Calculated properties

Compound  Symmetry  System  Method  Film thickness (nucleus to nucleus) [angstrom]  Smallest interatomic separation [angstrom]
CaCdPH (11-20)  P6_3mc, hexagonal  6.3 Å thick layer  hybrid DFT (HSE06)  4.590  1.831
SrAsH (110)  P2_1/m, monoclinic  9.5 Å thick layer  hybrid DFT (HSE06)  8.722  1.540
SrHN (010)  Cmcm, orthorhombic  12.6 Å thick layer  hybrid DFT (HSE06)  10.94  1.033
CsGaBiH  P3m1  (11-20) surface, 11.3 Å film  DFT (PBEsol)  11.24  1.614